First-principles data

ordered PbZr0.5Ti0.5O3 in P4mm was studied in DFT (PBE), where its a-axis lattice constant equals 3.992 Å and its cell parameter along the c axis equals 8.974 Å.

ordered Cd0.8Zn0.2S0.6Se0.4 in Cm was studied in DFT (PBE), where its electron effective mass equals 0.10 m_e.

Neutral antisite gallium on the aluminum sublattice (GaAl) (site 2 of 4) in GaAl2P2As in P1 (supercell size: 24 atoms, reference: pure elements) was studied in DFT (PBE), where its energy of formation equals 0.38 eV.

Within DFT (PBEsol), the (111) surface of CaF2-type nickel disilicide (thickness t = 9.3 Å) is found to have a γ_surf of 1.21 J m-2.